Computed values

Crystal, Symmetry, System, Functional, Remark, ω_max(Γ) [1/cm]
alpha-boron, -, "+2.4% (0001) biaxial strain, out-of-plane dimension fixed", r²SCAN, without LO-TO splitting, 1154
AuInTe₄, C2/m, -, HSE06, without LO-TO splitting, 184
TiSnS₂Se₂, P3̄m1, under an applied pressure of 6 GPa, rVV10, without LO-TO splitting, 354
K₃ZnF₆, P1̄, (001) plane strained biaxially by +1.5%, PET-MAD-S 1.6 (machine-learned potential), without LO-TO splitting, 483
ScMoSnN, P6₃mc, -, PBEsol, without LO-TO splitting, 588
InAl3P3As, P3m1, on the lattice of InAl3P3Sb, PBEsol, without LO-TO splitting, 415
Ag₂NaNbSe₄, I4̄2m, at the lattice parameters of K₂NaNbSe₄, PBEsol, without LO-TO splitting, 260
ScGe₂SbS₅, Cm, -, HSE06, without LO-TO splitting, 323
Ag₂SnF₆, P3̄1m, at the lattice parameters of Na₂SnF₆, PBEsol, without LO-TO splitting, 574
Tl₂ThSnS₄, P2/m, -, r²SCAN, without LO-TO splitting, 287
CaLaCu, Cmcm, -, MACE-MPA-0 (machine-learned potential), without LO-TO splitting, 143
Ag₆N₂O₆SeS, R3, -, r2SCAN+D3(BJ), without LO-TO splitting, 993